Computed values

compound, case, method, remark, "Hf 4f7/2 binding energy (referenced to the vacuum level of the adsorbate-free surface, calibrated to one measured line) [eV]"
hydroxylated (-111) surface of monoclinic HfO2 with 2.3 terminal and 2.3 bridging OH groups per nm², "surface Hf atom (bonded to 6 O, and to Br of the adsorbate; 2.0 Å below the adsorbate-free surface's top heavy atom) beside reacted HBr (split into Br (on Hf) and H (on O)), θ = 0.76 nm⁻²", HSE06 ΔSCF on r2SCAN+rVV10 geometries, "its lab check passed, but had no case like this; its calibration, in a metal, may not carry over; other products may be lower; less sure for a transition metal in a compound", 21.47